crystal; system; theory; remark; transition level above valence band of Si0.25Ge0.75 (0/-1) [eV]
Ge dangling bond, two Ge and one Si backbonds, near the SiO₂/Si₀.₂₅Ge₀.₇₅(001) interface with relaxed Si₀.₂₅Ge₀.₇₅; 0.5 Å from interface 2 on the Si₀.₂₅Ge₀.₇₅ side; HSE06; "one site in one model; this method failed its lab check on Si and SiC"; 0.34